Computed values

When the gas-phase dissociative electron attachment e⁻ + HNsBu2 → CH3CH2CH(CH3)NHC(CH3)CH2CH3 + H⁻ (parent molecule: di-sec-butylamine) is calculated with r2SCAN-D4//ωB97X-D3(BJ) (remark: not checked against measurements), the thermochemical threshold energy at 0 K is 2.89 eV. We ran ωB97M-V//ωB97X-D3(BJ) on the gas-phase dissociative ionization e⁻ + Ir(Me-amd)(cod) → Ir(Me-amd)⁺ + cod + 2 e⁻ (Me-amd: N,N'-dimethylacetamidinato, cod: 1,5-cyclooctadiene) (remark: not checked against measurements) and found that its thermochemical threshold energy at 0 K is 10.90 eV. We ran PBE0-D3(BJ)//ωB97X-D3(BJ) on the gas-phase dissociative ionization e⁻ + VCl3(NHMe) → VCl2(NHMe)⁺ + Cl + 2 e⁻ (remark: not checked against measurements; the double hybrid and the other functionals disagree) and found that its thermochemical threshold energy at 0 K is 11.57 eV. We ran CCSD(T)//ωB97X-D3(BJ) on the gas-phase ion-pair formation e⁻ + CF3CF=CHF → CF3CCHF⁺ (rearranged) + F⁻ + e⁻ (parent molecule: (Z)-1,2,3,3,3-pentafluoropropene) (remark: not checked against measurements) and found that its thermochemical threshold energy at 0 K is 9.74 eV. We ran B2GP-PLYP-D3(BJ)//ωB97X-D3(BJ) on dissociative electron ionisation of an isolated Ga(O)H molecule into GaO⁺, atomic hydrogen and 2 outgoing electrons (remark: not checked against measurements) and found that its thermochemical threshold energy at 0 K is 13.00 eV. We ran ωB97M-V//ωB97X-D3(BJ) on the gas-phase dissociative ionization e⁻ + TiF2(OH) → TiF2 + OH⁺ + 2 e⁻ (remark: not checked against measurements) and found that its thermochemical threshold energy at 0 K is 18.10 eV. We ran CCSD(T)//ωB97X-D3(BJ) on the gas-phase dissociative electron attachment e⁻ + MoCl3Br2 → MoCl3Br⁻ + Br (remark: not checked against measurements; a large triples correction) and found that its thermochemical threshold energy at 0 K is -1.57 eV. When the gas-phase dissociative electron attachment e⁻ + NMe → N + CH3⁻ is calculated with PBE0-D3(BJ)//ωB97X-D3(BJ) (remark: not checked against measurements), the thermochemical threshold energy at 0 K is 3.40 eV. We ran PBE0-D3(BJ)//ωB97X-D3(BJ) on the gas-phase dissociative electron attachment e⁻ + SF5Br → SF5 + Br⁻ (remark: not checked against measurements) and found that its thermochemical threshold energy at 0 K is -1.46 eV. We ran B2GP-PLYP-D3(BJ)//ωB97X-D3(BJ) on the gas-phase dissociative electron attachment e⁻ + MoO2(OH)2 → MoO(OH)2⁻ + O (remark: not checked against measurements) and found that its thermochemical threshold energy at 0 K is 5.55 eV. When SiCl$_3$⁻ formation from gaseous B(SiCl$_3$)Cl$_2$ by electron-induced ion-pair dissociation, leaving BCl$_2$⁺ is calculated with B2GP-PLYP-D3(BJ)//ωB97X-D3(BJ) (remark: not checked against measurements), the thermochemical threshold energy at 0 K is 8.16 eV. When the gas-phase dissociative ionization e⁻ + CoCp(C2H4) → CoCp⁺ + C2H4 + 2 e⁻ is calculated with PBE0-D3(BJ)//ωB97X-D3(BJ) (remark: not checked against measurements), the thermochemical threshold energy at 0 K is 8.53 eV. We ran ωB97M-V//ωB97X-D3(BJ) on the gas-phase dissociative ionization e⁻ + InCl3(PMe3) → InCl3 + PMe3⁺ + 2 e⁻ (remark: not checked against measurements) and found that its thermochemical threshold energy at 0 K is 9.27 eV. We ran PBE0-D3(BJ)//ωB97X-D3(BJ) on the gas-phase ion-pair formation e⁻ + SiH(OMe)2 → SiH(OMe)⁻ + OCH3⁺ (rearranged) + e⁻ (remark: not checked against measurements) and found that its thermochemical threshold energy at 0 K is 10.15 eV. When the gas-phase dissociative electron attachment e⁻ + SiClBrI → SiBrI⁻ + Cl is calculated with B2GP-PLYP-D3(BJ)//ωB97X-D3(BJ) (remark: not checked against measurements), the thermochemical threshold energy at 0 K is 1.32 eV. When the dissociative attachment process e + COBr$_2$ → Br⁻ + COBr in the gas phase is calculated with B2GP-PLYP-D3(BJ)//ωB97X-D3(BJ) (remark: not checked against measurements), the thermochemical threshold energy at 0 K is -0.90 eV. When the dissociative attachment process e + CH$_2$FCHF → H⁻ + CH$_2$FCF in the gas phase (parent molecule: 1,2-difluoroethyl radical) is calculated with r2SCAN-D4//ωB97X-D3(BJ) (remark: not checked against measurements), the thermochemical threshold energy at 0 K is 3.38 eV. We ran r2SCAN-D4//ωB97X-D3(BJ) on the gas-phase dissociative ionization e⁻ + TaEtCl → TaCl⁺ + C2H5 + 2 e⁻ (remark: not checked against measurements; a ground state's spin is unsure) and found that its thermochemical threshold energy at 0 K is 10.50 eV. We ran B2GP-PLYP-D3(BJ)//ωB97X-D3(BJ) on the gas-phase dissociative ionization e⁻ + SiHFI → SiHI⁺ + F + 2 e⁻ (remark: not checked against measurements) and found that its thermochemical threshold energy at 0 K is 13.71 eV. We ran PBE0-D3(BJ)//ωB97X-D3(BJ) on the EI fragmentation AgCl(CO) + e⁻ → [CO]⁺ + AgCl + 2e⁻ (gas phase) (remark: not checked against measurements) and found that its thermochemical threshold energy at 0 K is 15.16 eV. We ran ωB97M-V//ωB97X-D3(BJ) on the gas-phase dissociative ionization e⁻ + SiEt(NMe2)2 → SiEt(NMe2) + NMe2⁺ + 2 e⁻ (remark: not checked against measurements; a ground state's spin is unsure; the ion is taken intact, though it has a lower isomer) and found that its thermochemical threshold energy at 0 K is 10.96 eV. When the gas-phase dissociative ionization e⁻ + InH2(NEt2) → InH(NEt2) + H⁺ + 2 e⁻ is calculated with B2GP-PLYP-D3(BJ)//ωB97X-D3(BJ) (remark: not checked against measurements), the thermochemical threshold energy at 0 K is 16.51 eV. We ran ωB97M-V//ωB97X-D3(BJ) on the gas-phase dissociative electron attachment e⁻ + Si(SiMe3)Cl2 → Si(SiMe3)Cl⁻ + Cl (remark: not checked against measurements) and found that its thermochemical threshold energy at 0 K is 2.29 eV. When the dissociative attachment process e + MoCl(CO)3 → Cl⁻ + Mo(CO)3 in the gas phase is calculated with r2SCAN-D4//ωB97X-D3(BJ) (remark: not checked against measurements), the thermochemical threshold energy at 0 K is 0.09 eV. We ran CCSD(T)//ωB97X-D3(BJ) on the gas-phase dissociative electron attachment e⁻ + HfEtCl3 → HfEtCl2⁻ + Cl (remark: not checked against measurements) and found that its thermochemical threshold energy at 0 K is 4.23 eV. We ran r2SCAN-D4//ωB97X-D3(BJ) on the electron-impact fragmentation of Ru(CO)$_2$(NH$_3$) gas into the anion Ru(CO)$_2$⁻ and the cation NH$_3$⁺ (remark: not checked against measurements) and found that its thermochemical threshold energy at 0 K is 9.89 eV. When the gas-phase ion-pair formation e⁻ + Rh(hfac)(C2H4)2 → Rh(hfac)(C2H4)⁻ + C2H4⁺ + e⁻ (hfac: hexafluoroacetylacetonato) is calculated with PBE0-D3(BJ)//ωB97X-D3(BJ) (remark: not checked against measurements), the thermochemical threshold energy at 0 K is 10.14 eV. When dissociative electron ionisation of an isolated RuI(CO) molecule giving neutral Ru(CO), I⁺ and 2 outgoing electrons is calculated with PBE0-D3(BJ)//ωB97X-D3(BJ) (remark: not checked against measurements; includes a large, rough spin-orbit shift; a ground state's spin is unsure), the thermochemical threshold energy at 0 K is 12.88 eV. When the gas-phase dissociative ionization e⁻ + InCl(NEt2) → In(NEt2)⁺ + Cl + 2 e⁻ is calculated with r2SCAN-D4//ωB97X-D3(BJ) (remark: not checked against measurements), the thermochemical threshold energy at 0 K is 9.30 eV. We ran PBE0-D3(BJ)//ωB97X-D3(BJ) on O⁻ formation from gaseous Co(O)H$_2$ by electron-induced ion-pair dissociation, leaving a rearranged CoH$_2$⁺ fragment (remark: not checked against measurements; the double hybrid and the other functionals disagree; a species has a lower, rearranged form; the neutral has a lower form) and found that its thermochemical threshold energy at 0 K is 8.82 eV. When the gas-phase ion-pair formation e⁻ + BBr3(PMe3) → BBr3⁻ + PMe3⁺ + e⁻ is calculated with B2GP-PLYP-D3(BJ)//ωB97X-D3(BJ) (remark: not checked against measurements), the thermochemical threshold energy at 0 K is 8.45 eV. We ran ωB97M-V//ωB97X-D3(BJ) on dissociative electron ionisation of an isolated GeBr$_2$I$_2$ molecule giving neutral GeBr$_2$I, I⁺ and 2 outgoing electrons (remark: not checked against measurements) and found that its thermochemical threshold energy at 0 K is 12.59 eV.